First-principles data

We ran r2SCAN+rVV10 on TmAg2SbS4 (C2) (remark: 4f moments left out) and found that its magnetization M is 0.00 μ_B/atom.

We ran r2SCAN meta-GGA on LiNi$_4$Sn$_4$Ge (P3m1) and found that its magnetization M is 0.00 μ_B/atom.

We ran r2SCAN meta-GGA on BaPdPb$_3$ (I4mm) and found that its magnetization M is 0.00 μ_B/atom.

When KNaAl$_2$Se$_4$ (I422) is calculated with r2SCAN+rVV10, the magnetization M is 0.00 μ_B/atom.